First-principles data

HfV2TiO8 in Pm, at 8 GPa; hybrid DFT (HSE06); max. atomic spin moment ms: 1.021 μB
Sr₂Hg₂CTe in P6̄, No. 174, at 0.5 GPa; DFT (PBE); volume strain εV: -1.336 %
ZrNbTi₂O₈ in C222, No. 21; PET-OMat-S (machine-learned potential); bulk modulus B0: 174 GPa
molybdenum sulfoselenide in P6̄m2, No. 187; DFT (r2SCAN) (remark: doubtful: it includes the strain energy of another functional's geometry); heat of formation: -0.85 eV per atom